Calculated properties

Within HSE06 on r2SCAN geometries, cobalt on the gallium site at the undissociated basal-plane screw dislocation in GaN (gallium mononitride) in P6$_{3}$mc (Burgers vector 1/3⟨11-20⟩, line along ⟨11-20⟩, core structure: shuffle set, in the middle of a six-membered ring, one defect per 12.7 Å of line) (remark: not checked against measurements) is found to have an equilibrium charge state q at the dislocation core for E$_{F}$ = E$_{VBM}$ + E$_{g}$/2 of -1 e, an equilibrium charge state q in the bulk for E$_{F}$ = E$_{VBM}$ + E$_{g}$/2 of -1 e, a Fermi level above the bulk VBM at which the defect at the core changes between charge states +1 and 0 of 0.68 eV, a Fermi level above the bulk VBM at which the defect at the core changes between charge states 0 and -1 of 1.30 eV, a bulk defect level (+1/0) above E$_{v}$ of 0.08 eV and a bulk defect level (0/-1) above E$_{v}$ of 1.48 eV.

Sc-doped tetragonal (P42/nmc) ZrO$_{2}$ with Sc on 12.5% of cation sites and compensating vacancies on 3.12% of O sites (polar-phase (001) in-plane lattice, ε$_{∥}$ = 0%, this phase in its lowest-energy epitaxial orientation, single quasirandom Zr$_{28}$Sc$_{4}$O$_{62}$ supercell) was studied in r2SCAN+rVV10 (remark: this method missed its lab check), where its energy relative to the polar orthorhombic Pca2_1 film equals -6.9 meV per formula unit.

A loss peak (mostly the Si-H stretch of SiH bonded to three Si) in the infrared difference spectrum (after less before, reacting groups only, field normal to the surface, 20 cm-1 line width) of the step SiH3* → SiH* + H2(g) (at two bonded surface atoms (Ge-SiH3 and Ge-H)) on otherwise H-terminated Si(110) (lateral cell size 1.3 nm²) was studied in r2SCAN+rVV10 (remark: not checked against measurements; the product may have lower forms), where its per-cell reduction in infrared intensity I$_{IR}$, from peak height as a single-line equivalent equals 8.3 km/mol.

Within r2SCAN with semicore states, a Ga atom (bonded to 4 O at 1.84 to 1.99 Å) in amorphous In-Ga mixed oxide with a molar In-to-Ga ratio of 1:2 (defect-free quenched configuration #7) (remark: such values missed their lab check; a learned potential made the glass) is found to have a NQCC C_Q for Ga-71 of 27.5 MHz.